When Ca-substituted polar orthorhombic HfO2 with Ca on 3.12% of cation sites and 1.56% of the O sites vacant to compensate it ((111) layer under equibiaxial strain of -2%, one Hf31CaO63 special quasi-random cell, domain-wall-free switching through Pbcm with oxygen displaced across the cation layers) is calculated with DFT (LDA) (remark: the same calculation in r2SCAN+rVV10 missed its lab check; real films switch at far lower fields), the theoretical intrinsic coercivity from the steepest slope of the polarization-reversal path, forward is 18.9 MV/cm and the E_c,int from the path's maximum slope, backward direction is 22.3 MV/cm. We ran DFT (LDA) on Sr-substituted polar orthorhombic HfO2 with Sr on 3.12% of cation sites and 1.56% of the O sites vacant to compensate it ((111) layer under equibiaxial strain of -2%, one Hf31SrO63 special quasi-random cell, domain-wall-free switching through Pbcm with oxygen displaced across the cation layers) (remark: the same calculation in r2SCAN+rVV10 missed its lab check; real films switch at far lower fields) and found that its theoretical intrinsic coercivity from the steepest slope of the polarization-reversal path, forward is 19.1 MV/cm and its E_c,int from the path's maximum slope, backward direction is 22.5 MV/cm. We ran DFT-PBEsol on wurtzite AlN with 8.33% Lu on the cation sublattice (Al44Lu4N48 SQS (one configuration), (0001) film strained biaxially by -2%, homogeneous +P to -P or reverse switching through the layered hexagonal structure) (remark: the same calculation in r2SCAN+rVV10 missed its lab check; real films switch at far lower fields) and found that its theoretical intrinsic coercivity from the steepest slope of the polarization-reversal path, forward is 41.3 MV/cm and its E_c,int from the path's maximum slope, backward direction is 41.3 MV/cm. When wurtzite GaN with Ca on 4.17% of the cation sites and Ta on 2.08% of the cation sites (stress-free, one quasi-random Ga45Ca2TaN48 cell, uniform polarization reversal through the layered hexagonal structure) is calculated with DFT-PBEsol (remark: the same calculation in r2SCAN+rVV10 missed its lab check; real films switch at far lower fields), the theoretical intrinsic coercivity from the steepest slope of the polarization-reversal path, forward is 35.7 MV/cm and the E_c,int from the path's maximum slope, backward direction is 35.6 MV/cm. We ran DFT-r2SCAN on polar orthorhombic (Pca21) HfO2 with Si on 6.25% of the cation sites ((111) film at +1% biaxial strain, one quasi-random Hf30Si2O64 cell, uniform polarization reversal through the tetragonal structure) (remark: the same calculation in r2SCAN+rVV10 missed its lab check; the tetragonal structure is distorted; real films switch at far lower fields) and found that its theoretical intrinsic coercivity from the steepest slope of the polarization-reversal path, forward is 34.2 MV/cm and its E_c,int from the path's maximum slope, backward direction is 17.6 MV/cm. When polar orthorhombic (Pca21) Hf0.5Zr0.5O2 with La on 6.25% of the cation sites and compensating vacancies on 1.56% of the O sites (stress-free, one quasi-random Hf15Zr15La2O63 cell, uniform polarization reversal with the polar and spacer layers swapping roles) is calculated with r2SCAN+rVV10 (remark: this method missed its lab check; real films switch at far lower fields), the theoretical intrinsic coercivity from the steepest slope of the polarization-reversal path, forward is 11.0 MV/cm and the E_c,int from the path's maximum slope, backward direction is 5.1 MV/cm. When wurtzite AlN with B on 8.33% of the cation sites ((0001) film at -2% biaxial strain, one quasi-random Al44B4N48 cell, uniform polarization reversal through the layered hexagonal structure) is calculated with DFT (LDA) (remark: the same calculation in r2SCAN+rVV10 missed its lab check; real films switch at far lower fields), the theoretical intrinsic coercivity from the steepest slope of the polarization-reversal path, forward is 45.0 MV/cm and the E_c,int from the path's maximum slope, backward direction is 45.3 MV/cm. When polar orthorhombic (Pca21) HfO2 with Fe on 12.5% of the cation sites and compensating vacancies on 3.12% of the O sites (stress-free, one quasi-random Hf28Fe4O62 cell, uniform polarization reversal with oxygen crossing the cation planes, through Pbcm) is calculated with r2SCAN+rVV10 (remark: this method missed its lab check; includes an atom's hop to another site; real films switch at far lower fields), the theoretical intrinsic coercivity from the steepest slope of the polarization-reversal path, forward is 16.6 MV/cm and the E_c,int from the path's maximum slope, backward direction is 14.2 MV/cm.